According to DFT-r2SCAN, N on O's site next to a vacancy of O in cubic Y2O3 (Ia-3) (charge -1, atom: Y with 1 N at 2.23 Å and 4 O at 2.28 to 2.37 Å, 2.2 Å from the defect) (remark: leaves out electrons in basins with no nucleus) has an Y Bader charge q (ground state) of 2.00 e and a Bader charge difference Δq of Y (defective minus pristine crystal) of -0.21 e.